Crystal & Space group & System & Theory & Result \\
\hline
AgCu2SbTe4 & I-42m & (112) surface & r2SCAN & adsorption energy of H by r2SCAN -0.36 eV; adsorption energy of Cl by r2SCAN -0.33 eV; adsorption energy of H less that of Cl by r2SCAN -0.03 eV \\
(111) cubic Ta$_3$CoAl$_2$C surface & Fd-3m, #227 & - & r2SCAN & adsorption energy of H by r2SCAN -1.264 eV \\
(11-21) hexagonal TiFeP surface & P-62m, #189 & - & r2SCAN & adsorption energy of H by r2SCAN -1.052 eV \\
(111) CrB-type niobium monoboride surface & - & slab: large & r2SCAN & adsorption energy of H by r2SCAN -0.70 eV \\
Hf2SnC MAX phase & P63/mmc & (0001) surface & r2SCAN & adsorption energy of H by r2SCAN -1.58 eV \\
(01-12) rhombohedral Ba$_6$Ni$_5$O$_{15}$ surface & R32, #155 & - & r2SCAN & adsorption energy of H by r2SCAN -2.247 eV \\
(116) tetragonal Ca$_2$MnPd$_7$P$_3$ surface & I-4m2, #119 & - & r2SCAN & adsorption energy of H by r2SCAN -0.65 eV; adsorption energy of O by r2SCAN 0.52 eV; adsorption energy of H less that of O by r2SCAN -1.16 eV \\
(221) orthorhombic Cr$_3$Au$_5$ surface & Cmmm, #65 & - & r2SCAN & adsorption energy of H by r2SCAN -0.30 eV; adsorption energy of CO by r2SCAN -1.11 eV; adsorption energy of H less that of CO by r2SCAN 0.81 eV \\
(001) tetragonal Pd$_5$HgSe surface & P4/mmm, #123 & - & r2SCAN & adsorption energy of H by r2SCAN -0.80 eV; adsorption energy of CO by r2SCAN -1.928 eV; adsorption energy of H less that of CO by r2SCAN 1.13 eV \\
TiTa6Mo5 & Cmmm & (010) surface & r2SCAN & adsorption energy of H by r2SCAN -1.116 eV \\
(001) monoclinic Nb$_2$S$_3$ surface & P2$_1$/m, #11 & slab: large & r2SCAN & adsorption energy of H by r2SCAN -0.24 eV \\
URhGa & P-62m & (11-21) surface & r2SCAN & adsorption energy of H by r2SCAN -0.59 eV; adsorption energy of O by r2SCAN -2.44 eV; adsorption energy of H less that of O by r2SCAN 1.84 eV \\